Simulation summary

With r2SCAN, we obtain for orthorhombic scandium orthotantalate (ScTaO$_4$) (space group Cmc2$_1$) (+1.5% uniaxial strain parallel to [010]) a maximum distance from Sc to its first-shell neighbors of 2.519 angstrom and an average Poisson strain of -0.405 %. With PBE, we obtain for monoclinic Al$_2$GaScN$_4$ (space group Pm) (biaxially strained by +1.6% in the (001) plane) a maximum distance from Sc to its first-shell neighbors of 2.162 angstrom and a strain perpendicular to the (001) plane of -1.235 %.